Calculated properties

trigonal ordered Sc4.5Al4.5SN8 [P31m] (well-separated dopants) was studied in MACE-MPA-0 (machine-learned potential), where its pair association energy (negative favors association) equals -0.560 eV.
In experiments on bulk InN (P63mc), the band gap is 0.7 eV (300 K, direct). wurtzite indium(III) nitride(11-20) (7.0 Å thick) was studied in DFT-LDA, where its theoretical direct gap Eg,dir equals 0.627 eV.
The (100) surface of SnSi2CGe2 [Imm2] (7.2 Å film) was studied in DFT (PBEsol), where its near-Fermi-level density of states (DOS, window half-width ≈ 0.2 eV) equals 0.276 states/eV per atom.
double perovskite LiBa2ReO6(110) [Fm-3m] (5.7 Å thick) was studied in DFT (PBEsol), where its EA equals 3.2 eV.
Within DFT (PBEsol), trigonal KNaTeO3 [P3] (remark: doubtful: the cell and its end members may not have kept one structure) is found to have a mixing enthalpy with respect to P-3 K2TeO3 and P-3 Na2TeO3 of 16.99 meV/atom.
A 2D sheet of monoclinic Ge2BiSb3Te8 [Pm] (layer number N = 1) was studied in rev-vdW-DF2 (remark: doubtful), where its EA equals 5.0 eV.
Within DFT (PBEsol), tetragonal Ru2Al3(001) [I4/mmm] (14.2 Å thick) is found to have an average nearest-neighbor distance of 2.518 Å, a slab thickness d between the centres of the outermost atoms of 12.49 Å and a shortest nearest-neighbor distance of 2.467 Å.
Within HSE06 hybrid DFT, rhombohedral PbSnTe2(11-20) [R-3m] (4.5 Å thick) is found to have an EA of 3.5 eV.
Within DFT (PBEsol), monoclinic AuCu3Sn4(010) [C2/m] (6.3 Å thick) is found to have a near-Fermi-level density of states (DOS, window half-width ≈ 0.2 eV) of 0.500 states/eV per atom.
TlSe-type thallium indium telluride(101) (8.1 Å thick) was studied in PW91, where its IP equals 4.6 eV.
Pb at the Al position (site 1 of 2) in trigonal GaAl5N6 [P31m] (on 1 of 15 sublattice sites) was studied in DFT (PBE), where its cell parameter a equals 5.503 Å, its unit-cell parameter c equals 5.150 Å, its average distance from the dopant site to its 4 nearest neighbors equals 2.255 Å and its change in cell volume per atom equals 4.062 %.
Within DFT (PBE), a 2D sheet of monoclinic As2Se3 (arsenic(III) selenide) [C2/m] (2 layers thick) is found to have an IP of 5.1 eV.